PBE predicts that a (001)-oriented surface of titania(B) (6.3 Å thick) has a surface energy per unit area of 0.38 J m⁻². Experiment gives TiO2 (rutile, P42/mnm) a mean surface energy of 2.2 J/m² (surface enthalpy).
MACE-MPA-0 (machine-learned potential) gives the (001) η-AuSn4 surface (Ccce, no. 68) (6.6 Å thick) a surface energy per unit area of 0.37 J m⁻².